First-principles data

rhombohedral Y4Ag2AuAl [R-3m, No. 166] by r2SCAN => mean Bader charge (Y) 1.59 e, mean Bader charge (Ag) -1.44 e, mean Bader charge (Au) -2.12 e, mean Bader charge (Al) -1.36 e
Sr2Au3P [Pmm2] by r2SCAN => mean Bader charge (Sr) 1.48 e, mean Bader charge (Au) -0.74 e, mean Bader charge (P) -0.73 e